{"formula": "cubic Y2O3", "sg": "Ia-3", "case": "Si on Y's site next to a vacancy of O, charge +2, C1 symmetry", "xc": "HSE06 at r2SCAN's lattice", "mean Si–O distance (defect Si to 4 O neighbours) [angstrom]": 1.683}
{"formula": "cubic In2O3", "case": "defect pair of Ga on the In site and Si on the In site (Ga_In–Si_In), defect charge +1, C1 point symmetry", "xc": "RPBE at r2SCAN's lattice", "mean Si–O distance (defect Si to 4 O neighbours) [angstrom]": 1.707}
{"formula": "ordered Hf0.5Zr0.5O2", "sg": "Pc, no. 7", "case": "defect pair of Si on the Hf site and Sr on the Hf site (Si_Hf–Sr_Hf), polar o-phase, Hf/Zr on alternating (001) planes, q = -2, defect point group C1", "xc": "PBEsol at r2SCAN's lattice", "mean Si–O distance (defect Si to 4 O neighbours) [angstrom]": 1.690}